1. CaNiRuAs2 (space group I-4m2): r2SCAN principal EFG component V_zz at the As site -3.25 ×10²¹ V/m², η of the EFG at As 0.35, abs(C_Q) for As 24.4 MHz, highest-frequency As NQR line 12.5 MHz
2. Ga3AgPt4Ca2 (space group P-4m2, no. 115): r2SCAN K_0 116 GPa
3. CdZnTeSe (space group P3m1): r²SCAN+rVV10 heat of formation -0.56 eV per atom
4. Al16Ir9La2 (space group Immm, no. 71): r2SCAN ρ × λ (worst axis) 77.3 ×10⁻¹⁶ Ω m²
5. CuSr3Sb2O9 (space group C2/m, no. 12): r²SCAN+U O 2p orbital occupancy per atom 5.2, O 2p-band center vs. VBM (occupied states) -2.58 eV
6. CoMoP2 (space group P63/mmc, no. 194): r2SCAN DOS(E_F) 0.45 per eV per atom
7. CrNbO4 (space group Pbcn): r²SCAN+U a-axis hole mass m_h,a 2.1 m₀, c-axis hole effective mass 2.5 m₀, m_h* (∥ b) 3.9 m₀
8. IrRu5W2 (space group Amm2, no. 38): r2SCAN absorption cross section per unit volume of a small sphere in water from 400 to 700 nm 6.1 μm²/μm³, absorption cross section per unit volume of a small sphere in water from 700 to 1350 nm 3.4 μm²/μm³
9. dichromium pentoxide (Cr2O5) (space group Pmmn, no. 59): r²SCAN+U+rVV10 energy above the hull (EAH) 111 meV/atom, mass per unit volume 3.46 g/cc
10. Y2NiPt (space group Amm2): r2SCAN 4d-projected local density of states at the Fermi level per eV per yttrium atom 0.85, 3d-projected local density of states at the Fermi level per eV per nickel atom 0.37, 5d-projected local density of states at the Fermi level per eV per platinum atom 0.14
11. Ta4Ag2O11 (space group R-3c, no. 167): r2SCAN elastic shear modulus 46.2 GPa, E 128 GPa, Poisson ratio (ν) 0.39, mass per unit volume 9.00 g/cc, bulk modulus under hydrostatic loading 187 GPa, elastic anisotropy (universal index) 5.2
12. Zn9Au2Ba (space group I41/amd, no. 141): r2SCAN ρ × λ (worst axis) 32.8 ×10⁻¹⁶ Ω m²
13. Pu2BiCs3Te6 (space group C2/m, no. 12): r²SCAN+rVV10 absolute value of the spin moment μ_S at the Pu site (SOC included) 4.80 μB
14. HfPt4Cu3 (space group I4/mmm): r2SCAN ρ × λ (worst axis) 22.3 ×10⁻¹⁶ Ω m²
15. Sn2InPt2NiCe3 (space group Amm2, no. 38): r2SCAN computed energy gap 0.00 eV
16. Sn2Pd4MgLa (space group R-3m, no. 166): r2SCAN second-order elastic constant C11 169 GPa, second-order elastic constant C12 97.2 GPa, second-order elastic constant C13 72.5 GPa, second-order elastic constant C33 118 GPa, second-order elastic constant C44 33.1 GPa, second-order elastic constant C14 -5.6 GPa